DFT results

Q: What does r2SCAN+rVV10, averaged at 300 K give for rubidium triiodoplumbate [#63]?
A: The mean hole effective mass m_h* is 0.66 m₀.

Q: What does r2SCAN+rVV10, averaged at 300 K give for NaSbSe2 [#15]?
A: The mean hole effective mass m_h* is 0.29 m₀.

Task: estimate the r2SCAN+rVV10, averaged at 300 K result for KSbS2 [#15].
Answer: mean hole effective mass m_h* 0.85 m₀